DFT results

Task: estimate the GGA-PBEsol result for an additional atom of silver in cobalt disilicide [Fm-3m] (on a Co site, having kicked out the Co atom) (remark: not checked against measurements).
Answer: relative formation energy of Ag (most stable site = 0) under extreme Co-rich conditions, at which a native defect forms at no energy cost 0.11 eV, relative formation energy of Ag (most stable site = 0) under extreme Si-rich conditions, at which a native defect forms at no energy cost 0.97 eV and formation energy above that of the most favorable Ag site, for chemical potentials at the middle of their allowed range 0.54 eV